DFT results

When Sr2NbMoO6 [#14] is calculated with r2SCAN, the net magnetic moment is 0.0 μB per atom.
When In2C [P-3] is calculated with r2SCAN, the net magnetic moment is 0.0 μB per atom.
When NiCoO2 [#166] is calculated with HSE06, the net magnetic moment is 0.2 μB per atom.
When InNbO3 [P-1] is calculated with r2SCAN (remark: the magnetic order is undecided), the net magnetic moment is 0.1 μB per atom.
We ran r2SCAN+rVV10 on BiScSnO5 [#9] and found that its net magnetic moment is 0.0 μB per atom.
We ran r2SCAN on VAl [#65] and found that its net magnetic moment is 0.0 μB per atom.
When AlGe2N3 [#29] is calculated with r2SCAN, the net magnetic moment is 0.0 μB per atom.
We ran r2SCAN+rVV10 on B6S [#57] and found that its net magnetic moment is 0.0 μB per atom.
When Ga2Ge [#10] is calculated with r2SCAN, the net magnetic moment is 0.0 μB per atom.
We ran r2SCAN+rVV10 on SnIr2O7 [#15] and found that its net magnetic moment is 0.0 μB per atom.
We ran r2SCAN on TaNb2O8 [#2] and found that its net magnetic moment is 0.0 μB per atom.
When KLaTaMoO6 [#1] is calculated with r2SCAN, the net magnetic moment is 0.0 μB per atom.
When Al2CrO5 [#63] is calculated with HSE06, the net magnetic moment is 0.0 μB per atom.
We ran r2SCAN on Sr2SbF [C2/m] and found that its net magnetic moment is 0.0 μB per atom.
We ran HSEsol on Cs2TaNBr4 [#99] and found that its net magnetic moment is 0.0 μB per atom.
We ran r2SCAN on La2Si2Sb [#166] and found that its net magnetic moment is 0.0 μB per atom.
We ran r2SCAN+U on CuCd4O5 [P-1] and found that its net magnetic moment is 0.0 μB per atom.
When Ti11B18C2 [R-3m] is calculated with r2SCAN, the net magnetic moment is 0.0 μB per atom.
When Y2CoVN4 [C2] is calculated with r2SCAN, the net magnetic moment is 0.0 μB per atom.
We ran r2SCAN on ordered FeGa1.5Al2.5 [#4] and found that its net magnetic moment is 0.0 μB per atom.
When Hf3W2Tc4Zn [#123] is calculated with r2SCAN, the net magnetic moment is 0.0 μB per atom.
We ran r2SCAN on V3Mn2Si3 [#193] and found that its net magnetic moment is 0.0 μB per atom.
When Cr2Si [#139] is calculated with r2SCAN, the net magnetic moment is 0.0 μB per atom.
When MgSb4Te4 [#166] is calculated with r2SCAN+rVV10, the net magnetic moment is 0.0 μB per atom.
When titania [#62] is calculated with r2SCAN, the net magnetic moment is 0.0 μB per atom.
We ran r2SCAN on Fe5Si [#164] and found that its net magnetic moment is 2.1 μB per atom.
We ran r2SCAN on ThMn2Ni3 [#65] and found that its net magnetic moment is 0.0 μB per atom.
When K3SmSb2 [Ibam] is calculated with r2SCAN+rVV10 (remark: 4f moments left out), the net magnetic moment is 0.0 μB per atom.
When SrPbAs2 [#122] is calculated with r2SCAN+rVV10, the net magnetic moment is 0.0 μB per atom.
We ran r2SCAN+rVV10 on Zn3HfS5 [#6] and found that its net magnetic moment is 0.0 μB per atom.
When Sr5O3 [#129] is calculated with r2SCAN, the net magnetic moment is 0.0 μB per atom.
When AgHg6AlTe8 [#111] is calculated with r2SCAN+rVV10, the net magnetic moment is 0.0 μB per atom.